Simulation summary

α-cristobalite SiO2(101) with 4.9 single silanols per nm², band of the bend of OH bonded to Si (mixed with the Si-O stretch of OH bonded to Si; motion of the slab's own bonds; the lower in wavenumber of 2 such; one mode per cell) at the reacting site after the step O-SiMe3* + Sn(NMe2)4 → O-Sn(NMe2)3* + SiMe3(NMe2) (earlier: SiMe3(NMe2) binds at O-H and loses NMe2 as HNMe2), 1.6 nm² cell / rev-vdW-DF2 (remark: not checked against measurements; the product may have lower forms) / integrated IR absorption intensity per cell, polarised along the surface normal: 11 km/mol
Al₃GaP₄ [#215], point defect Hf_Ga, ordered phase of the alloy / r²SCAN with HSE06 band edges + a polaron self-interaction correction (remark: spin-orbit coupling matters here, and is left out; less sure for a partly filled d or f shell; this method missed its lab check) / charge-state transition level (0/+) referenced to the VBM: 1.86 eV / charge-state transition level (0/+) under the CBM: 0.45 eV
beta-silicon nitride, Hf_Si-Si_N, minimum-energy configuration at every charge state / DD-r²SCAN (remark: the supercell may bias an open shell's anisotropy; not checked against measurements) / lowest principal value of the force dipole tensor at defect charge q = 0 (positive when it dilates the crystal): 15.7 eV / intermediate eigenvalue of the elastic dipole tensor in charge state 0 (positive for lattice expansion): 19.1 eV / largest principal value of the elastic dipole tensor in charge state 0 (positive for lattice expansion): 37.0 eV
isolated Si adatom on a 1T-HfSe₂ monolayer / r²SCAN+rVV10 (remark: not checked against measurements; may depend on the cell and k-mesh) / adsorption energy relative to the free atom (negative = bound): -2.298 eV
α-Ga₂O₃ (R-3c) containing 2.6×10²¹ cm⁻³ substitutional Ge on Ga sites (6.25% site fraction), periodically repeated neutral dopants, lattice constants fixed at the undoped r2SCAN values / r2SCAN meta-GGA (remark: the same calculation in HSE06 missed its lab check) / optical effective mass change with SOC relative to the value without SOC (undoped host, rigid bands, equal electron count): 0.0 %
c-indium oxide, point defect Ag_In, In sublattice position coordinated by 6 O atoms, mean separation 2.19 Å, total spin magnetization 1 μB (charge state +1), 0 μB (charge state 0), metastable state of the +1 defect / HISS + one-dimensional multiphonon theory with HSE06 coupling (remark: other routes probably dominate; depends on where the coupling is taken; such values missed their lab check badly, and real capture can be far faster) / electron capture cross-section σn at room temperature via direct multiphonon emission, defect charge q = +1 before capture: 5.9e-22 cm²
adsorbate-free Ir(111), C atom (in C8H20N2Si; bonded to N and 3 C; C-N 1.51 Å, C-C 1.52 to 1.53 Å) of reacted SiH2(NHtBu)2 (split into C8H20N2Si (on Ir) and 2 × H (on Ir)), at a coverage of 0.63/nm² / RPBE ΔSCF on r²SCAN+rVV10 geometries (remark: its lab check passed, but had no case like this; other products may be lower) / binding energy of the C 1s photoemission line (zero at the Fermi level, calibrated using one measured line): 285.74 eV
layered hexagonal (held flat) AlN with Ga on 8.33% of the cation sites and Gd on 8.33% of the cation sites, stress-free, one quasi-random Al40Ga4Gd4N48 cell / HSE06 on r²SCAN+rVV10 geometries (remark: not checked against measurements) / energy difference from the wurtzite phase, E − E_wurtzite: 261.2 meV per formula unit
individual Ti atom on the (100) surface of Rh / transition-state theory on r²SCAN+rVV10 (remark: this method missed its lab check on barriers; the program warned about an electronic state; the prefactor is assumed, and may be tenfold off) / rate constant kex(25 °C) per path for exchange with a surface atom: 1.1e-09 s⁻¹ / rate constant kex(100 °C) per path for exchange with a surface atom: 2.2e-05 s⁻¹ / rate constant kex(250 °C) per path for exchange with a surface atom: 1.7 s⁻¹ / rate constant kex(400 °C) per path for exchange with a surface atom: 850 s⁻¹
amorphous In-Zn mixed oxide with a molar In-to-Zn ratio of 5:1, O atom (bonded to 2 In and 1 Zn at 1.99 to 2.09 Å), melt-quench model no. 3, without defects / LAK on r²SCAN geometries (remark: such values missed their lab check; a learned potential made the glass) / electric quadrupole coupling constant C_Q of the O-17 nucleus: 3.34 MHz
amorphous phase of As₂Se₃, one N2 molecule, at one supercell's bottleneck, with a closest N–Se contact of 2.86 Å and its centre 2.44 Å from the nearest atom of the empty host / r²SCAN+rVV10 (remark: not checked against measurements; a learned potential made the glass; the top is approximate, as no saddle converged) / permeation barrier (highest point on the lowest-barrier path through the glass, relative to the free gas): 0.65 eV / energy barrier for diffusion along the easiest path through the glass (highest point minus lowest-energy site): 0.81 eV / zero-point vibrational energy correction to the permeation barrier height: 0.04 eV
sapphire (alumina), point defect Hg_Al, total magnetic moment 2 μB for q = +1 and 1 μB for q = 0 / HISS (remark: such values missed their lab check) / free-to-bound emission linewidth at 0 K (electron capture in charge state +1): 0.64 eV / spectral width of the emission at T = 0 K (h⁺ capture, initial q = 0): 0.60 eV
Ge(110) capped by a monolayer of F, one on each topmost Ge, etch step (*Ge)(*GeF)2GeF + MeOH(g) → (*Ge)(*GeF)2Ge(OCH3) + HF(g) (MeOH replacing F), simulation cell with a 1.36 nm² cross-section parallel to the surface / rev-vdW-DF2//r²SCAN+rVV10 (remark: not checked against measurements) / adsorption energy E_ads prior to reaction, with negative values for exothermic adsorption: -0.67 eV / reaction energy at infinite separation of both reactants and products: -0.07 eV / reaction energy with products still adsorbed, relative to the separated reactants: -0.40 eV / reaction energy of the product desorption step: 0.32 eV
surface reaction SiCl₄* → SiCl₃* + Cl* over CoSi(100) (Co/Si termination) at an iPr-dad coverage of 0.6 per nm², 1.56 nm² cell, iPr-dad: 1,4-diisopropyl-1,4-diazabutadiene / rev-vdW-DF2 (remark: DFT didn't follow the whole path) / Cl-Si bond length in the transition state (breaking bond): 2.16 Å / TS imaginary mode frequency with a frozen slab (absolute value): 123 cm^-1 / net QTAIM charge on the adsorbate in the transition state: -0.24 e / zero-point energy contribution to the forward activation barrier: -0.02 eV
amorphous Ga-Zn oxide (Ga:Zn = 2:1), Zn atom (bonded to 4 O and 1 H; to 5 O without the defect; 2.00 Å from the defect) at an O vacancy holding one H (charge -1; as H on metal; the missing O was bonded to 2 Ga and 1 Zn; nearest metals Ga at 1.7 Å, Zn at 2.0 Å, Ga at 2.5 Å, Zn at 3.0 Å and Ga at 3.1 Å) / r2SCAN meta-GGA (remark: not checked against measurements; a learned potential made the glass; metals trap two of the electrons; without the cell's charged background, about 0.2 eV higher per unit of positive charge; with the core hole its sign may differ) / Zn 1s binding energy shift in the initial-state approximation, relative to the Zn mean in the pristine film: 0.25 eV / Zn 1s binding energy shift without final-state effects, relative to the same atom in the absence of the defect: 0.07 eV
bare Pt(111), C atom (in C9H15Pt; bonded to 3 H and Pt; 5.8 Å above the adsorbate-free surface's top heavy atom; one of 2 alike) of the adsorbed product of the step Pt(MeCp)Me3 → C9H15Pt* + H* (Pt(MeCp)Me3 dissociates at a C-H bond of the ring's methyl), coverage 0.94 per nm² / r²SCAN on r²SCAN+rVV10 geometries (remark: the program warned about the relaxation's electronic state; the product may have lower forms) / ground-state Bader charge of C: -0.08 e
Al(C₂H₅)Cl₂* dissociation into AlCl₂* and C₂H₅* on the Al/Ru-terminated RuAl(110) surface / rev-vdW-DF2 (remark: this method puts whole depositions too far uphill) / reaction energy with each species adsorbed separately: 0.04 eV
ruthenium [#194], randomly placed Sn atoms on Ru sites, defect-to-lattice-site ratio 3.1:100, frozen ions, orientationally averaged / PBEsol + Kubo-Greenwood / residual electrical resistivity: 24.7 micro-ohm cm / residual resistivity per unit defect concentration: 7.9 μΩ cm per % of sites
non-crystalline In–Ga–Zn oxide with [In]:[Ga]:[Zn] = 5:1:6, O atom (of a hydroxyl; neighbours In at 2.18 Å (which has 5 O), In at 2.22 Å (6 O), In at 2.55 Å (6 O); H at 0.971 Å; 0.97 Å from the defect) at interstitial H (charge +1; as a hydroxyl; nearest metals In at 2.6 Å, In at 2.7 Å, In at 2.7 Å, Zn at 2.9 Å and Ga at 2.9 Å) / HSE06 ΔSCF on r²SCAN geometries (remark: a learned potential made the glass; includes a lasting rearrangement of the glass; without the cell's charged background, about 0.2 eV higher per unit of positive charge) / ΔEB(O 1s) with respect to the pristine-film O average: 1.81 eV
product complex of the gas-phase protolysis Rh(EtCp)(chd) + HCl → Rh(chd)Cl + EtCpH, singlet; EtCpH: 1-ethylcyclopentadiene, chd: 1,3-cyclohexadiene / ωB97X-D3(BJ) / r(Rh–C) of the scissile bond: 2.14 Å / Rh–C Mayer BO (bond cleaved in the reaction): 2.01 / r(H–Cl) of the scissile bond: 2.49 Å / H–Cl Mayer BO (bond cleaved in the reaction): 0.02 / d(Rh–Cl) for the bond formed by the reaction: 2.41 Å / Rh-Cl Mayer bond order (bond formed by the reaction): 0.72
amorphous In-Ga-Zn oxide (In:Ga:Zn = 2:1:3), O atom (of a hydroxyl; neighbours Zn at 2.01 Å (which has 5 O), Zn at 2.01 Å (4 O), Zn at 2.02 Å (4 O); H at 0.971 Å; 0.97 Å from the defect) at interstitial H (charge +1; as a hydroxyl; nearest metals Zn at 2.2 Å, Zn at 2.4 Å, Zn at 2.4 Å, Zn at 2.5 Å and Zn at 3.2 Å) / LAK on r²SCAN geometries (remark: such values missed their lab check; a learned potential made the glass; includes a lasting rearrangement of the glass) / electric quadrupole coupling constant C_Q of the O-17 nucleus: -5.78 MHz / EFG asymmetry parameter η: 0.24
amorphous In-Zn mixed oxide with a molar In-to-Zn ratio of 1:3, O atom (bonded to 2 In and 2 Zn at 1.99 to 2.27 Å), melt-quench model no. 6, without defects / LAK on r²SCAN geometries (remark: such values missed their lab check; a learned potential made the glass) / electric quadrupole coupling constant C_Q of the O-17 nucleus: 2.25 MHz
H atom transfer from adsorbed CH₃CCH to the Al-terminated NiAl(100) surface, leaving CH₃CC* / harmonic transition-state theory on RPBE//rev-vdW-DF2 / decadic logarithm of the forward rate coefficient in s⁻¹ at 200 °C: -0.5 / decadic logarithm of the forward rate coefficient in s⁻¹ at 300 °C: 1.9 / decadic logarithm of the forward rate coefficient in s⁻¹ at 400 °C: 3.6 / common logarithm of the rate constant of the back reaction in s⁻¹ per site, at 300 °C and unit coverages: 5.1 / log10 γ at 300 °C, γ = reaction probability per gas-surface collision: 0.0
amorphous In-Zn mixed oxide with a molar In-to-Zn ratio of 1:1, O atom (bonded to 1 In and 2 Zn; to 2 In and 2 Zn without the defect; 3.13 Å from the defect) at an O vacancy holding one H (charge -1; as H on metal; the missing O was bonded to 1 In and 2 Zn; nearest metals Zn at 1.8 Å, In at 2.4 Å, Zn at 2.4 Å, In at 3.4 Å and Zn at 3.7 Å) / r2SCAN meta-GGA (remark: such values missed their lab check; a learned potential made the glass; it may ionize in a larger cell; metals trap two of the electrons, and in HSE06 such forms are almost never as stable as charge +1) / electric quadrupole coupling constant C_Q of the O-17 nucleus: 4.63 MHz / EFG asymmetry parameter η: 0.50